Calculated properties

BH2Cl* on Ru(0001) by RPBE//rev-vdW-DF2 (remark: the same calculation in rev-vdW-DF2 missed its lab check) -> adsorption energy ΔE_ads (exothermic negative) -1.78 eV, energy of formation from BH3(g), HCl(g) and H2(g) -2.67 eV
isolated neutral P–Zr diatomic system, lowest-energy state found, classical scattering from the repulsive branch, as a function of c.m. collision energy by scalar-relativistic ωB97M-V (remark: not checked against measurements) -> momentum-transport cross section for collisions at 100 eV 3.90 Å², momentum-transport cross section for collisions at 300 eV 2.34 Å², momentum-transport cross section for collisions at 1000 eV 1.12 Å², momentum-transport cross section for collisions at 3000 eV 0.535 Å²
α-Al2O3 (R-3c), C on O's site, charge +3, spin 1/2, about C1 symmetry, nucleus: O with 4 Al at 1.85 to 2.00 Å, 2.51 Å from the atom with the most spin by PBEsol on HSE06 geometries -> a_iso(¹⁷O) -13.7 MHz, ¹⁷O dipolar hyperfine coupling T (A∥ = a_iso + 2T) -6.84 MHz, nuclear quadrupole coupling constant of ¹⁷O 2.61 MHz, Voronoi atomic spin population ρ 0.043 electrons
oxygen vacancy with 2 incorporated hydrogen atoms near the interface of amorphous HfO2 on amorphous In3GaZn2O8, in the amorphous HfO2, 0.1 Å away from interface 1 by r2SCAN meta-GGA (remark: one site in one model; a lower structure may be missing; the passivant doesn't stay bonded at the defect; a nearby site is lower; a lower state of another sort isn't counted; not checked against measurements) -> binding energy of 2 H atoms relative to separate interstitials 5.6 Å into amorphous HfO2 (positive if bound), Fermi level at the amorphous In3GaZn2O8 valence-band edge 0.13 eV, E_bind (>0 if bound) with respect to 2 separate H_i at 5.6 Å inside a-HfO2, E_F at the a-In3GaZn2O8 mid-gap 0.13 eV, binding energy (positive if bound) relative to 2 separate atoms of interstitial H 5.6 Å into the amorphous HfO2, Fermi level at the CBM of amorphous In3GaZn2O8 0.13 eV
HfO2:Sr (Pca2₁, 3.12% cation-site substitution, 1.56% of O sites vacant for charge balance), (001)-oriented film, ε = -3% (biaxial), one Hf31SrO63 special quasirandom structure, monodomain, x1 along the long cell axis, x3 along P referenced to fluorite by DFT (PBEsol) (remark: not checked against measurements; functionals disagree widely) -> d33,f along the film normal -1.30 pm/V
GaInO4Zn (P2/m, no. 10), sulfur-for-oxygen substitution, cation-ordered model, O sublattice site surrounded by 1 Ga + 3 In at 2.15 Å on average, spin moment 1 μB at charge +1 and 0 μB at charge 0, higher-energy local minimum at charge +1 by HSE06 hybrid DFT (remark: one charge is never the lowest (negative U); such values missed their lab check) -> effective vibrational energy ħΩ of the charge +1 state along the +1/0 configuration coordinate 22 meV, structural relaxation energy of the q = 0 state from the atomic positions of the q = +1 state 1.03 eV, Huang–Rhys factor in charge state 0, starting from the geometry of charge state +1 31, effective vibrational energy ħΩ of the charge 0 state along the +1/0 configuration coordinate 28 meV, luminescence band width at 0 K for capture of an electron by the defect with charge +1 0.49 eV
monoclinic HfO2 (P2_1/c, no. 14), nitrogen interstitial, total magnetization (μB): 0 for q = -1, 1 for q = -2 by HSE06 + one-dimensional multiphonon theory (remark: one charge is never the lowest (negative U); the carrier changes its orbital on the way; one vibration describes it poorly; the host also self-traps holes; other routes probably dominate; such values missed their lab check badly, and real capture can be far faster) -> direct MPE hole capture cross section at 300 K (initial charge -2) 3e-23 cm², direct MPE hole capture cross section at 150 K (initial charge -2) 6.6e-24 cm², direct MPE hole capture cross section at 450 K (initial charge -2) 1.4e-22 cm², direct multiphonon rate coefficient for hole capture at T = 300 K into the defect with initial charge q = -2 2e-16 cm³/s, apparent activation energy E_σ for hole capture at charge -2, from the cross-section near 300 K 0.09 eV
silylation channel of the gas-phase MoCl5 + SiH4 reaction leading to Mo(SiH3)Cl4 + HCl by transition-state theory with Eckart tunneling on ωB97M-V//ωB97X-D3(BJ) (ωB97X-V for some structures) (remark: not checked against measurements) -> log10 rate constant (cm3 molecule-1 s-1, 100 °C, high-P limit) -25.2, log10 rate constant (cm3 molecule-1 s-1, 200 °C, high-P limit) -22.7, log10 rate constant (cm3 molecule-1 s-1, 300 °C, high-P limit) -21.0, log10 rate constant (cm3 molecule-1 s-1, 400 °C, high-P limit) -19.7
substitutional O at the N site in an amorphous ZrO2 stack between TiN(001) electrodes with 5.2 extra O/nm², located in the electrode at a distance of 4.3 Å from interface #1, CN = 6 (Ti), areal concentration 8.6×10¹³ cm⁻² by LAK (remark: one site in one model) -> net Bader charge of the O atom -1.48 e
gaseous ZnMe(NiPr2)⁻, doublet, anion of: (diisopropylamido)(methyl)zinc by ωB97X-D3(BJ) (remark: the ion is at best metastable) -> Hirshfeld charge of the zinc atom 0.03 e, total Hirshfeld charge of the methyl group -0.42 e, Hirshfeld charge on the diisopropylamido ligand -0.61 e, Hirshfeld spin on Zn 0.69, Hirshfeld spin population on CH₃ 0.14, Hirshfeld spin population on the diisopropylamido ligand 0.17
β-Si3N4(0001) with surface group densities of 6.0 nm⁻² (OH) and 6.0 nm⁻² (NH), reaction O-H* + Hf(NEtMe)4 → O-Hf(NEtMe)3* + HNEtMe (Hf(NEtMe)4 = tetrakis(ethylmethylamido)hafnium), in-plane cell area 1.50 nm², pressure of the gas 10 Pa by transition-state theory on rev-vdW-DF2//r²SCAN+rVV10 (remark: this method missed its lab check on sticking probabilities; an upper limit; no saddle was found; the slab has a lower form) -> base-10 logarithm of the reactive sticking coefficient, 250 °C 0.0
B2H6 adsorbed on hydroxylated anatase TiO2(001), with 4.7 terminal OH per nm², coverage 0.78 per nm², intact by r²SCAN+rVV10 (remark: the real surface's reconstruction is left out) -> d_min(H_ads···H_surf), nonbonded 1.89 Å, largest change in boron-hydrogen bond length on adsorption 0.014 Å
surface reaction Si2H6(ad) → SiH3SiH2(ad) + H(ad) on the Si termination of C54-TiSi2(111) in the presence of 8.8 preadsorbed Br atoms per nm², 1.36 nm² of surface per periodic cell by RPBE//rev-vdW-DF2 (remark: not checked against measurements; the surface itself rearranges; the layer rearranges into a higher form than its reference, and a lower one may exist; an adsorbed state may be short-lived; the layer has a lower arrangement that the search missed; the search may have missed a lower arrangement of the layer; may include a further rebuilding of the surface; the layer is metastable) -> reaction energy with each species adsorbed separately 1.23 eV
Mo3Si (Pm-3n, no. 223), neutral vacancy on the molybdenum sublattice, Mo chemical potential set to that of the pure element by r²SCAN+rVV10 on rescaled r²SCAN geometries (remark: not checked against measurements) -> formation energy E_f 2.4 eV
amorphous Ga2O3, O atom (bonded to 3 Ga; 3.30 Å from the defect) at an O vacancy (charge 0; the missing O was bonded to 2 Ga; nearest metals Ga at 1.3 Å, Ga at 1.6 Å, Ga at 3.0 Å, Ga at 3.5 Å and Ga at 3.7 Å) by r2SCAN meta-GGA (remark: not checked against measurements; a learned potential made the glass; includes a lasting rearrangement of the glass; with the core hole its sign may differ) -> initial-state O 1s core-level binding energy shift relative to the O average in the defect-free film -0.76 eV, initial-state O 1s core-level binding energy shift relative to the same atom in the defect-free structure -0.18 eV
interstitial O in amorphous In-Zn oxide (In:Zn = 5:1), at a site where it rests at charge 0 as a peroxide ion, with O bonded to Zn at 1.98 Å, Zn at 2.05 Å, In at 2.22 Å, and O bonded to Zn at 2.01 Å, In at 2.42 Å, In at 2.44 Å, Fermi level at the conduction band minimum, against ½O2 by HISS (remark: a learned potential made the glass; not checked against measurements, and a related check on crystals missed; one site in one model) -> E_f (q = 0) 0.48 eV
gas-phase proton-transfer reaction WOCl4 + CH3OH → WO(CH3O)Cl3 + HCl by ωB97M-V//ωB97X-D3(BJ) -> κ_Eck at 100 °C for the highest-lying TS 1, κ_Eck at 200 °C for the highest-lying TS 1, κ_Eck at 300 °C for the highest-lying TS 1, κ_Eck at 400 °C for the highest-lying TS 1
wurtzite AlN with Ca on 4.17% of the cation sites and O on 4.17% of the anion sites, stress-free, Al46Ca2N46O2 SQS supercell, one configuration by r²SCAN+rVV10 -> (Z*_11 + Z*_22)/2 of Al, mean, with axis 3 along c 2.53 e, mean Z*_33 of Al (3 ∥ c) 2.69 e, (Z*_11 + Z*_22)/2 of Ca, mean, with axis 3 along c 2.24 e, mean Z*_33 of Ca (3 ∥ c) 2.37 e, (Z*_11 + Z*_22)/2 of N, mean, with axis 3 along c -2.54 e, mean Z*_33 of N (3 ∥ c) -2.68 e
gaseous HfClBr2⁺, singlet, cation of: dibromochlorohafnium by ωB97X-D3(BJ) -> ZPE 0.081 eV
aqueous conversion of [Ti(C3H3O4)2(OH)2(H2O)] (octahedral, singlet, ligand bound by 3 carboxyl O, protonated at carboxyl O ×2) to [Ti(C3H2O4)(C3H3O4)(OH)(H2O)2] (octahedral, singlet, ligand bound by 3 carboxyl O, protonated at carboxyl O), balanced by liquid water; ligand, in any protonation state: malonate by ωB97M-V/SMD//B3LYP-D4 with 12 explicit outer waters and a learned potential's vibrations (remark: not checked against measurements; unsure by about 10 kJ/mol) -> ΔG⦵ at 25 °C 2.0 kJ/mol
wurtzite GaN (P63mc), Zn on Ga's site, charge 0, spin 1/2, about Cs symmetry, nucleus: Ga with 4 N at 1.93 to 1.96 Å, 5.0 Å from the atom with the most spin, mean of 2 alike by DD-PBE0 on HSE06 geometries (remark: the isotropic part lacks core polarization) -> isotropic hf interaction constant a of ⁶⁹Ga -24.0 MHz, anisotropic part (A∥ − a_iso)/2 of the ⁶⁹Ga hyperfine interaction 3.23 MHz
hydrogenated a-SiCN containing 21 atom % H (Si46N32C26H28 supercell), one CO molecule, at the diffusion bottleneck of one supercell, ring containing 9 Si, 4 C and 5 N, centred 1.4 Å from the nearest atom of the undistorted network, closest approach O···H 1.93 Å by r²SCAN on r²SCAN+rVV10 geometries (remark: not checked against measurements; the glass is a bond-switching model; for the intact gas, which may also react with the glass) -> overall permeation barrier along the optimal minimum-energy path (MEP) through the glass, referenced to the isolated gas species 2.36 eV, overall diffusion barrier along the optimal minimum-energy path (MEP) through the glass, referenced to the lowest-energy site 1.95 eV
gas-phase dissociative ionization e⁻ + Mo(O)Me → MoMe + O⁺ + 2 e⁻ by PBE0-D3(BJ)//ωB97X-D3(BJ) (remark: not checked against measurements) -> thermochemical threshold E_th(0 K) 19.63 eV
bare Rh(111), surface Rh atom (bonded to 9 Rh, and to Cl of the adsorbate; level with the adsorbate-free surface's top heavy atom; one of 3 alike) beside intact adsorbed SiCl4, coverage 1.01 per nm² by r²SCAN+rVV10 (remark: at best metastable, as a reacted form is lower) -> min. Rh-Rh bond distance 2.67 Å, d_max(Rh–Rh) 2.72 Å, surface–adsorbate Rh–Cl bond length 2.77 Å
Pt3Tl2 (P6_3/mmc, no. 194), structure optimized with r2SCAN by LAK -> areal ballistic conductance for transport normal to the (0001) plane 0.0923 ×10¹⁵ S/m², areal ballistic conductance for transport normal to the (10-10) plane 0.107 ×10¹⁵ S/m², areal ballistic conductance for transport normal to the (11-20) plane 0.110 ×10¹⁵ S/m², areal ballistic conductance for transport normal to the (10-11) plane 0.113 ×10¹⁵ S/m²
a-Ga-Zn-O (cation ratio Ga:Zn = 1:2), Ga atom (bonded to 4 O; 3.17 Å from the defect) at interstitial H (charge +1; as a hydroxyl; nearest metals Ga at 2.4 Å, Zn at 2.4 Å, Zn at 2.4 Å, Zn at 2.7 Å and Zn at 2.9 Å) by r2SCAN meta-GGA (remark: not checked against measurements; a learned potential made the glass; includes a lasting rearrangement of the glass; without the cell's charged background, about 0.2 eV higher per unit of positive charge; with the core hole its sign may differ) -> initial-state Ga 1s core-level binding energy shift relative to the Ga average in the defect-free film 0.12 eV, initial-state Ga 1s core-level binding energy shift relative to the same atom in the defect-free structure 0.16 eV
peracetic acid oxidation of the Si–H bond of the Si model cluster Si(SiH3)(OH)2–H in aqueous solution, etchant conc. 1 M, 3 added explicit waters, alternate to the lowest path located, single-step oxidation mechanism by r²SCAN-D4/SMD//B3LYP-D4 (remark: this method missed its lab check) -> maximum Gibbs energy rise from the reactants or any minimum to a later transition state at 25 °C 55.1 kJ/mol
surface step WCl6* + Al* → WCl5* + AlCl* on the (110) face of tungsten by rev-vdW-DF2 (remark: this method missed its lab check; a lower minimum lies just before the saddle; the saddle is mainly another motion than the bond's breaking; further bonds break past the saddle; the top lies below the separated reactants or products) -> activation barrier from reactants adsorbed at infinite separation -0.03 eV
α-cristobalite SiO2(101) with 4.9 single silanols per nm², band of the antisymmetric N-C stretch of CH3 bonded to N (mixed with the rock of CH3 bonded to N; bend of OH bonded to Si; the lower in wavenumber of 2 such; one mode per cell) at the reacting site after the step O-H* + HfCp(NMe2)3 → O-Hf(C5H5)(NMe2)2* + HNMe2, 1.6 nm² cell by DFT (PBEsol) (remark: such values missed their lab check in r2SCAN+rVV10; the product may have lower forms) -> harmonic frequency 1130 cm⁻¹
amorphous multicomponent oxide with In, Ga and Zn cations in a mole ratio of 2:3:1, O atom (bonded to 2 In and 1 Ga at 1.84 to 2.10 Å), defect-free, melt-quenched sample 2 by r2SCAN meta-GGA (remark: such values missed their lab check; a learned potential made the glass) -> ¹⁷O quadrupole coupling C_Q (eQV_zz/h) 4.89 MHz, electric field gradient asymmetry parameter 0.45
gaseous SiMe, name: methylsilicon by ωB97M-V without VV10//ωB97X-D3(BJ) (remark: not checked against measurements) -> orientationally averaged static electronic polarizability 7.80 Å³
the gas-phase ion-pair formation e⁻ + Cd(OH)2 → Cd(OH)⁺ + OH⁻ + e⁻ by CCSD(T)//ωB97X-D3(BJ) (remark: not checked against measurements) -> thermochemical threshold E_th(0 K) 10.09 eV